Compound	Space group	Functional	Result
Na<sub>2</sub>PuO<sub>2</sub>Cl<sub>4</sub>	C2/m, #12	r2SCAN shifted to the HSE06 gap	threshold energy for direct absorption of 1 per micrometer 2.99 eV; calculated blueshift of the absorption onset from the bandgap 0.16 eV; threshold energy for direct absorption of 10 per micrometer 3.65 eV; 589 nm absorption coefficient due to k-conserving transitions 0.00 per μm; photovoltaic efficiency limit of a 0.5 μm film from direct optical transitions 3.9 %
MnNiRhSn	I-4m2	DFT (r2SCAN)	Fermi-level density of states 0.36 per eV per atom